PBE+D3(BJ) run on TiAsCl in P3m1, +1% biaxial strain in the (0001) plane finished: lowest q = 0 optical phonon frequency ν_opt (minus sign if imaginary) = 139.0 cm-1
PET-OMat-S (machine-learned potential) run on CuCoAl₂ in Fm3̄m, no. 225 finished: lowest q = 0 optical phonon frequency ν_opt (minus sign if imaginary) = 151.2 cm-1
MACE-MPA-0 (machine-learned potential) run on ZnTe in P6₄22, no. 181 finished: lowest q = 0 optical phonon frequency ν_opt (minus sign if imaginary) = 45.11 cm-1
PET-MAD-S 1.6+D3(BJ) (machine-learned potential) run on HgZnSeTe in R3m finished: lowest q = 0 optical phonon frequency ν_opt (minus sign if imaginary) = 28.36 cm-1
PBE+U run on Pb3HfTi2O9 in P4/mmm finished: lowest q = 0 optical phonon frequency ν_opt (minus sign if imaginary) = -161.5 cm-1
PET-OMat-S (machine-learned potential) run on HfMoN₂ in P6̄m2, no. 187 finished: lowest q = 0 optical phonon frequency ν_opt (minus sign if imaginary) = 123.4 cm-1
PET-OMAD-S (machine-learned potential) run on Ge₅Si in Imm2, no. 44, +1.5% biaxial strain in the (001) plane, other dimensions held finished: lowest q = 0 optical phonon frequency ν_opt (minus sign if imaginary) = 78.73 cm-1
GFN1-xTB (tight binding) run on beta-tin Ge in I4₁/amd, no. 141 finished: lowest q = 0 optical phonon frequency ν_opt (minus sign if imaginary) = 76.36 cm-1